With r²SCAN ΔSCF on r²SCAN+rVV10 geometries, we obtain for a surface Ge atom (bonded to H and 2 Ge, and to O of the adsorbate; 1.5 Å below the adsorbate-free surface's top heavy atom) beside reacted O2 (inserted into a surface Ge-Ge bond) on Ge(100)-(2×1), with one OH and one H on each dimer, and every OH on the same side of the row (coverage 0.78 per nm²) (remark: a 3p hole stands in for the 3d one; other products may be lower) a Ge 3d5/2 binding energy (referenced to the vacuum level of the adsorbate-free surface, calibrated to one measured line) of 34.48 eV, a Ge 3d5/2 chemical shift referenced to the substrate's own Ge 3d5/2 line of 0.64 eV, a Ge 3d5/2 BE shift from the substrate line (initial-state part only) of 0.19 eV and a Ge 3d5/2 XPS shift due to final-state effects, measured from the substrate's own peak of 0.45 eV.